r2SCAN+rVV10 predicts that ZB GaN containing 4.17% lithium and 4.17% niobium (cation basis) (no applied stress, one SQS realization with cell contents Ga44Li2Nb2N48) (remark: the same calculation in HSE06 missed its lab check) has a theoretical electronic band gap (counting any defect levels) of 0.90 eV.

HSE06 on r2SCAN+rVV10 geometries predicts that Ba- and Ta-codoped o-ZrO2 (Pca2₁), Ba at 6.25% and Ta at 12.5% of the cation sublattice (zero pressure, single Zr26Ta4Ba2O64 SQS realization, uniform (no nucleation or domain walls) switching through the tetragonal phase) has a theoretical electronic band gap (at the transition state) of 4.89 eV.

LDA gives rutile-type TiO2 with 2 Mg and 4 Sb substituted on the Ti sublattice per 12-formula-unit cell (lowest arrangement found, stress-free, space group Pmmn) (remark: not checked against measurements) a theoretical electronic band gap of 1.99 eV.

HSE predicts that wurtzite Al0.67Sc0.33N alloyed with Hf at 8.33% of the metal sites and C at 8.33% of the non-metal sites (no applied stress, one SQS realization with cell contents Al28Sc16Hf4C4N44) (remark: this method missed its lab check) has a theoretical electronic band gap (counting any defect levels) of 3.24 eV.

r2SCAN+rVV10 predicts that Tb-doped Pbcn HfO2 (6.25 cat.% Tb) with compensating O vacancies on 1.56% of O sites (no applied stress, one SQS realization with cell contents Hf30Tb2O63) (remark: not checked against measurements; 4f levels left out) has a theoretical electronic band gap (counting any defect levels) of 3.87 eV.

DD-PBE0 on r2SCAN+rVV10 geometries predicts that perovskite SrHfO3 with 1 Bi for Sr and 1 Na for Sr in 8 formula units (lowest arrangement found, stress-free, space group P1) (remark: not checked against measurements; functionals give different space groups) has a theoretical electronic band gap of 5.85 eV.

r²SCAN predicts that polar orthorhombic (Pca21) HfO2 with Al on 6.25% of the cation sites and Nb on 6.25% of the cation sites (clamped to the polar phase's (001) plane at 0% biaxial strain, in its own lowest orientation, one quasi-random Hf28Al2Nb2O64 cell) (remark: not checked against measurements) has a theoretical electronic band gap (counting any defect levels) of 3.58 eV.

HSE06 on r2SCAN+rVV10 geometries predicts that (Li, B) co-doped layered hexagonal ZnO with 8.33% Li and 8.33% B on the cation sites, layers held flat (no applied stress, one SQS realization with cell contents Zn40Li4B4O48) (remark: this method missed its lab check) has a theoretical electronic band gap (counting any defect levels) of 2.52 eV.